Simulation summary

[r2SCAN] zircon-type HfSiO4, Fe_i, at the global minimum of its migration energy profile (remark: not checked against measurements): relaxation volume (charge +3, Fermi level at the valence band top) = 11.9 Å³, relaxation volume (charge +3, Fermi level at the conduction band bottom) = 23.8 Å³
[HSE06] alpha-CaF2, V_F-V_F pair, most stable geometry for each charge state (remark: a doubtful electronic state; not checked against measurements): relaxation volume (charge 0) = 2.7 Å³, slope of the formation energy with tensile biaxial strain in the (001) plane (charge 0, minimum over orientations) = -42 meV/%, slope of the formation energy with tensile biaxial strain in the (001) plane (charge 0, maximum over orientations) = -11 meV/%, slope of the formation energy with tensile strain under uniaxial stress along [110] (charge 0, minimum over orientations) = -19 meV/%, slope of the formation energy with tensile strain under uniaxial stress along [110] (charge 0, maximum over orientations) = -3 meV/%
[HSE06] 4H-SiC, Ge_Si-O_C pair, most stable geometry for each charge state (remark: not checked against measurements): relaxation volume (charge +1, Fermi level at the valence band top) = 3.6 Å³, relaxation volume (charge +1, Fermi level at the conduction band bottom) = 4.0 Å³, slope of the formation energy with tensile biaxial strain in the (001) plane (charge +1, Fermi level at the valence band top) = -163 meV/%, slope of the formation energy with tensile strain under uniaxial stress along [100] (charge +1, Fermi level at the valence band top, minimum over orientations) = -95 meV/%, slope of the formation energy with tensile strain under uniaxial stress along [100] (charge +1, Fermi level at the valence band top, maximum over orientations) = -4 meV/%
[PBEsol] θ-Al2O3, C_O-V_O pair, at the global minimum of its migration energy profile (remark: a rival form or path lies close; not checked against measurements): relaxation volume (charge -2, Fermi level at the valence band top) = 8.4 Å³, relaxation volume (charge -2, Fermi level at the conduction band bottom) = -6.0 Å³
[r2SCAN] β-Ga2O3 (C2/m), Ca_Ga-Li_i pair, most stable geometry for each charge state (remark: not checked against measurements): relaxation volume (charge 0) = 18.6 Å³, slope of the formation energy with tensile biaxial strain in the (001) plane (charge 0) = -390 meV/%, slope of the formation energy with tensile strain under uniaxial stress along [100] (charge 0) = -154 meV/%
[HSEsol] monoclinic HfO2, Sc_Hf-H_i pair, most stable geometry for each charge state (remark: not checked against measurements): relaxation volume (charge 0) = -0.1 Å³, slope of the formation energy with tensile biaxial strain in the (001) plane (charge 0) = -33 meV/%, slope of the formation energy with tensile strain under uniaxial stress along [100] (charge 0) = -19 meV/%
[r2SCAN] zinc-blende InP (F-43m), interstitial Al, in the lowest form on its migration path (remark: a rival form or path lies close; this method missed its lab check): relaxation volume (charge +1, Fermi level at the valence band top) = 23.0 Å³, relaxation volume (charge +1, Fermi level at the conduction band bottom) = 36.6 Å³
[DD-r2SCAN] monoclinic ZrO2, La_Zr-Y_Zr pair, most stable geometry for each charge state (remark: not checked against measurements): relaxation volume (charge 0) = 18.3 Å³, slope of the formation energy with tensile biaxial strain in the (001) plane (charge 0) = -319 meV/%, slope of the formation energy with tensile strain under uniaxial stress along [100] (charge 0) = -65 meV/%
[r2SCAN] fcc Al, S_Al (remark: the same calculation in PBEsol missed its lab check): relaxation volume = 6.8 Å³, slope of the formation energy with tensile biaxial strain in the (111) plane (minimum over orientations) = -72 meV/%, slope of the formation energy with tensile biaxial strain in the (111) plane (maximum over orientations) = -38 meV/%, slope of the formation energy with tensile strain under uniaxial stress along [100] = -13 meV/%
[r2SCAN] α-quartz SiO2, As_Si-Hf_Si pair, most stable geometry for each charge state (remark: not checked against measurements): relaxation volume (charge +1, Fermi level at the valence band top) = 16.9 Å³, relaxation volume (charge +1, Fermi level at the conduction band bottom) = 31.8 Å³, slope of the formation energy with tensile biaxial strain in the (001) plane (charge +1, Fermi level at the valence band top) = -60 meV/%, slope of the formation energy with tensile strain under uniaxial stress along [100] (charge +1, Fermi level at the valence band top, minimum over orientations) = -63 meV/%, slope of the formation energy with tensile strain under uniaxial stress along [100] (charge +1, Fermi level at the valence band top, maximum over orientations) = 42 meV/%
[DD-r2SCAN] HfZrO4 (Pc), C on O's site next to Mg on Hf's site, an ordered alloy, in its lowest form at each charge (remark: not checked against measurements): relaxation volume (charge +2, Fermi level at the valence band top) = 4.0 Å³, relaxation volume (charge +2, Fermi level at the conduction band bottom) = 8.4 Å³, slope of the formation energy with tensile biaxial strain in the (001) plane (charge +2, Fermi level at the valence band top) = -65 meV/%, slope of the formation energy with tensile strain under uniaxial stress along [100] (charge +2, Fermi level at the valence band top) = -25 meV/%
[HSE06] Ge-I, P_Ge-S_Ge pair, most stable geometry for each charge state: relaxation volume (charge +1, Fermi level at the valence band top) = 0.4 Å³, relaxation volume (charge +1, Fermi level at the conduction band bottom) = 8.5 Å³, slope of the formation energy with tensile biaxial strain in the (001) plane (charge +1, Fermi level at the valence band top) = -2 meV/%, slope of the formation energy with tensile strain under uniaxial stress along [110] (charge +1, Fermi level at the valence band top, minimum over orientations) = -63 meV/%, slope of the formation energy with tensile strain under uniaxial stress along [110] (charge +1, Fermi level at the valence band top, maximum over orientations) = 60 meV/%
[r2SCAN] VN (P-6m2), Cl migration by the interstitial mechanism, at rest Cl takes a site of N and pushes that atom out, at the highest saddle for diffusion in three dimensions, Cl next to 3 N and 4 V (remark: rough, from a coarse k-mesh): relaxation volume = 20.0 Å³
[r2SCAN] Ni2Al3 (P-3m1), B_i, alternative low-energy site, B kicks out a host Ni atom and occupies its site, coordinated by 8 Al and 3 Ni, 0.23 Å from the nearest ideal Ni position, with host Ni displaced off-lattice (remark: rough, from a coarse k-mesh): relaxation volume = -1.4 Å³
[HSE06] MgO (Fm-3m), B on Mg's site next to Ga on Mg's site, in its lowest form at each charge (remark: not checked against measurements): relaxation volume (charge +2, Fermi level at the valence band top) = 2.9 Å³, relaxation volume (charge +2, Fermi level at the conduction band bottom) = 23.5 Å³, slope of the formation energy with tensile biaxial strain in the (001) plane (charge +2, Fermi level at the valence band top, minimum over orientations) = -47 meV/%, slope of the formation energy with tensile biaxial strain in the (001) plane (charge +2, Fermi level at the valence band top, maximum over orientations) = -28 meV/%, slope of the formation energy with tensile strain under uniaxial stress along [110] (charge +2, Fermi level at the valence band top, minimum over orientations) = -43 meV/%, slope of the formation energy with tensile strain under uniaxial stress along [110] (charge +2, Fermi level at the valence band top, maximum over orientations) = 16 meV/%
[r2SCAN] wurtzite AlN (P63mc), Be_Al-Mg_Al pair, most stable geometry for each charge state (remark: the pair may not be bound; not checked against measurements): relaxation volume (charge -2, Fermi level at the valence band top) = 1.4 Å³, relaxation volume (charge -2, Fermi level at the conduction band bottom) = -12.1 Å³, slope of the formation energy with tensile biaxial strain in the (001) plane (charge -2, Fermi level at the valence band top) = -257 meV/%, slope of the formation energy with tensile strain under uniaxial stress along [100] (charge -2, Fermi level at the valence band top, minimum over orientations) = -94 meV/%, slope of the formation energy with tensile strain under uniaxial stress along [100] (charge -2, Fermi level at the valence band top, maximum over orientations) = -89 meV/%
[DD-r2SCAN] α-GaN, Sc_Ga-N_i pair, most stable geometry for each charge state (remark: not checked against measurements): relaxation volume (charge +1, Fermi level at the valence band top) = 17.2 Å³, relaxation volume (charge +1, Fermi level at the conduction band bottom) = 23.2 Å³, slope of the formation energy with tensile biaxial strain in the (001) plane (charge +1, Fermi level at the valence band top) = -501 meV/%, slope of the formation energy with tensile strain under uniaxial stress along [100] (charge +1, Fermi level at the valence band top, minimum over orientations) = -199 meV/%, slope of the formation energy with tensile strain under uniaxial stress along [100] (charge +1, Fermi level at the valence band top, maximum over orientations) = -107 meV/%
[HSE06] wurtzite ZnO (P63mc), Cu on Zn's site next to Na on Zn's site, in its lowest form at each charge (remark: not checked against measurements): relaxation volume (charge 0) = 4.5 Å³, slope of the formation energy with tensile biaxial strain in the (001) plane (charge 0) = -51 meV/%, slope of the formation energy with tensile strain under uniaxial stress along [100] (charge 0, minimum over orientations) = -22 meV/%, slope of the formation energy with tensile strain under uniaxial stress along [100] (charge 0, maximum over orientations) = 0 meV/%
[HSE06] rutile GeO2 (P42/mnm), interstitial Pd, in the lowest form on its migration path (remark: a rival form or path lies close; not checked against measurements): relaxation volume (charge 0) = 19.9 Å³
[r2SCAN] TiAl (P4/mmm), interstitial helium (He_i) diffusion, at the top of the highest barrier on the 3D diffusion pathway, 1 Ti and 2 Al neighboring He (remark: run without spin, though r2SCAN would give the crystal moments; rough, from a coarse k-mesh): relaxation volume = 9.3 Å³
[HSE06] rhombohedral perovskite LaAlO3, substitutional vanadium impurity at the aluminum site, most stable geometry for each charge state (remark: rough, as the host's stress is far from linear; not checked against measurements): relaxation volume (charge 0) = 6.3 Å³
[DD-r2SCAN] zinc-blende GaP (F-43m), Mg on Ga's site next to Si on Ga's site, in its lowest form at each charge (remark: not checked against measurements): relaxation volume (charge 0) = 3.4 Å³, slope of the formation energy with tensile biaxial strain in the (001) plane (charge 0, minimum over orientations) = -31 meV/%, slope of the formation energy with tensile biaxial strain in the (001) plane (charge 0, maximum over orientations) = -17 meV/%, slope of the formation energy with tensile strain under uniaxial stress along [110] (charge 0, minimum over orientations) = -18 meV/%, slope of the formation energy with tensile strain under uniaxial stress along [110] (charge 0, maximum over orientations) = -7 meV/%
[r2SCAN] NbC (Fm-3m), Cl trapped at a vacancy of Nb, Cl coordinated by 5 Nb and 9 C, host C displaced from the lattice sites (remark: rough, from a coarse k-mesh): relaxation volume = 7.2 Å³
[r2SCAN] zinc-blende GaAs, C_As-Li_i pair, most stable geometry for each charge state: relaxation volume (charge 0) = -19.1 Å³, slope of the formation energy with tensile biaxial strain in the (001) plane (charge 0) = 99 meV/%, slope of the formation energy with tensile strain under uniaxial stress along [110] (charge 0, minimum over orientations) = 46 meV/%, slope of the formation energy with tensile strain under uniaxial stress along [110] (charge 0, maximum over orientations) = 51 meV/%